Formula, Symmetry, Case, Functional, B0 [GPa]
Ga3CuNi2Hf3, "P-62m, No. 189", -, r²SCAN, 156
LaNi2Al5, Immm, -, r²SCAN, 101
sodium perrhenate (NaReO4), "Cmcm, No. 63", -, r²SCAN, 12
RbScZrO4, P21/m, -, r2SCAN+rVV10, 74
InAg2Pd2Ba, "Cmmm, No. 65", -, r²SCAN, 74
RbTiC2O6, "P63/mmc, No. 194", -, r2SCAN+rVV10, 61
CrSm2N3, "Immm, No. 71", -, GGA-PBE, 160
half-Heusler BiPtGd, -, -, r²SCAN, 95
RbWMo2S3, P21/m, -, r2SCAN+rVV10, 43
Zr3AlN, Cmcm, -, r²SCAN, 146
CrDyB4, "Pbam, No. 55", -, r2SCAN+rVV10, 211
BeTi2P, "Pmn21, No. 31", -, r²SCAN, 160
LuPd3, Pm-3m, -, r²SCAN, 149
InIrLa, "Pnma, No. 62", -, r²SCAN, 102
BiNaKAs, "P21/c, No. 14", -, r2SCAN+rVV10, 19
delta-rubidium lead triiodide, -, -, r2SCAN+rVV10, 17
ScWC2, P63/mmc, -, GGA-PBE, 256
L12 Pt3V, -, spin-restricted, GGA-PBE, 247
BeLuGe, "P63/mmc, No. 194", -, r²SCAN, 100
Li4OsIr, P63/mmc, -, r²SCAN, 83
L12 Rh3Hf, -, -, GGA-PBE, 220
Ta2EuKO6, "Fm-3m, No. 225", -, r²SCAN, 208
HoLiP2S6, "P-31c, No. 163", -, r2SCAN+rVV10, 25
Y4O4S3, "Amm2, No. 38", -, r²SCAN, 102